r2SCAN run on Pt3Au [Cmmm], Ga substituting for Au, 1 in 8 finished: substitution energy = -1.99 eV
SevenNet-0 (machine-learned potential) run on chalcopyrite CuInSe2 [I-42d], Cl substituting for Se, 1 in 16 finished: substitution energy = -0.11 eV
r2SCAN run on trigonal N3Ti2Zr [P-3m1], C_N center (site 2 of 4), on 1 of 24 sublattice sites finished: substitution energy = 1.53 eV
r2SCAN run on tetragonal Ag2Cl4Zn [I-4], Ga_Zn center, on 1 of 5 sublattice sites finished: substitution energy = 1.74 eV
PBEsol run on rhombohedral S4Se3Zn7 [R3m], As_Se center (site 1 of 3), on 1 of 9 sublattice sites finished: substitution energy = 1.92 eV
SevenNet-0 (machine-learned potential) run on orthorhombic Ba2GaIn3Mg4 [C222], Sn_In center (5-fold site), on 1 of 9 sublattice sites finished: substitution energy = -0.59 eV
r2SCAN+D3(BJ)-ATM run on trigonal AlIn5P4Sb2 [P3m1], Sn_Sb center (site 1 of 2), on 1 of 6 sublattice sites (remark: doubtful: it includes the strain energy of another functional's geometry) finished: substitution energy = 0.58 eV
TM run on monoclinic O7PbZr3 [P21/m], P_O center (site 6 of 7), on 1 of 28 sublattice sites (remark: doubtful: it includes the strain energy of another functional's geometry) finished: substitution energy = 7.79 eV
HSE06 run on hexagonal titanium monosulfide [P63/mmc], Sb_Ti center, on 1 of 18 sublattice sites finished: substitution energy = 5.66 eV
MACE-MPA-0 (machine-learned potential) run on MgRu2Ge2 [I4/mmm], Mn substituting for Ru, 1 in 10 finished: substitution energy = 0.35 eV
r2SCAN+rVV10 run on rhombohedral MoS2Te2W [R3m], Sb_Mo center, on 1 of 4 sublattice sites finished: substitution energy = 4.08 eV
HSE06 run on rhombohedral Bi2Sb2Te3 [R-3m], As_Bi center, on 1 of 8 sublattice sites (remark: doubtful: it includes the strain energy of another functional's geometry) finished: substitution energy = 0.12 eV